First-principles data

Formula, Space group, Case, Theory, Result
BiBr3, C2/m, -, HSE06@PBE, computed lowest direct bandgap 3.422 eV
GdGaO3, C2/m, "(001) surface, 5.8 Å film", DFT (PBEsol), largest atomic spin magnetic moment 6.676 μB